alpha-cristobalite SiO₂ (101) surface carrying 4.9 × 10¹⁴ single silanols/cm², band of the O-H stretch of weakly hydrogen-bonded OH bonded to Si (the higher in wavenumber of 2 such; one mode per cell) at the reacting site after the step O-H* + BCl3 → O-BCl2* + HCl, 1.6 nm² supercell by GGA-PBEsol (remark: the product may have lower forms) -> mean bond distance of the stretching bonds 0.978 Å